DFT results

wurtzite AlN co-doped with 25% Mg and 25% Hf on the cation sublattice, with the dopants restricted to every other basal plane, stress-free, Al24Mg12Hf12N48 cell by r²SCAN+rVV10 (remark: this method missed its lab check) → electromechanical coupling kt² 17.5 %
B-substituted wurtzite Al0.75Sc0.25N (8.33% cation-site substitution), (0001) film at +1% biaxial strain, one quasi-random Al32Sc12B4N48 cell by r²SCAN+rVV10 (remark: this method missed its lab check) → electromechanical coupling kt² 20.7 %
w-Al0.67Sc0.33N with 6.25% O on the anion sublattice and 2.08% compensating vacancies on the cation sublattice, stress-free, one quasi-random Al31Sc16N45O3 cell by r2SCAN (remark: the same calculation in r2SCAN+rVV10 missed its lab check) → electromechanical coupling kt² 18.2 %
Ga-substituted wurtzite AlN (66.7% cation-site substitution), stress-free, one quasi-random Ga32Al16N48 cell by LDA (remark: the same calculation in r2SCAN+rVV10 missed its lab check) → electromechanical coupling kt² 2.8 %
wurtzite AlN co-doped with Be (8.33% of cation sites) and Zr (8.33% of cation sites), stress-free, one quasi-random Al40Be4Zr4N48 cell by r²SCAN+rVV10 (remark: this method missed its lab check) → electromechanical coupling kt² 9.0 %
wurtzite AlN with Mg on 4.17% of the cation sites and Ta on 2.08% of the cation sites, stress-free, one quasi-random Al45Mg2TaN48 cell by PBEsol (remark: the same calculation in r2SCAN+rVV10 missed its lab check) → electromechanical coupling kt² 8.9 %
wurtzite ZnO with Na on 16.7% of the cation sites and Al on 16.7% of the cation sites, stress-free, one quasi-random Zn32Na8Al8O48 cell by HSE06 (remark: not checked against measurements) → electromechanical coupling kt² 6.5 %
Dy-substituted wurtzite AlN (16.7% cation-site substitution), stress-free, one quasi-random Al40Dy8N48 cell by LDA (remark: the same calculation in r2SCAN+rVV10 missed its lab check) → electromechanical coupling kt² 10.8 %
wurtzite GaN co-doped with Zn (12.5% of cation sites) and Sn (12.5% of cation sites), stress-free, one quasi-random Ga36Zn6Sn6N48 cell by r²SCAN+rVV10 (remark: not checked against measurements) → electromechanical coupling kt² 2.3 %
wurtzite AlN co-doped with Sr (12.5% of cation sites) and Si (12.5% of cation sites), stress-free, one quasi-random Al36Sr6Si6N48 cell by PBEsol (remark: the same calculation in r2SCAN+rVV10 missed its lab check) → electromechanical coupling kt² 4.4 %
wurtzite AlN co-doped with Mg (16.7% of cation sites) and Zr (16.7% of cation sites), (0001) film at -3% biaxial strain, one quasi-random Al32Mg8Zr8N48 cell by LDA (remark: the same calculation in r2SCAN+rVV10 missed its lab check) → electromechanical coupling kt² 8.6 %
wurtzite AlN co-doped with Ga (16.7% of cation sites) and Lu (16.7% of cation sites), stress-free, one quasi-random Al32Ga8Lu8N48 cell by LDA (remark: the same calculation in r2SCAN+rVV10 missed its lab check) → electromechanical coupling kt² 10.3 %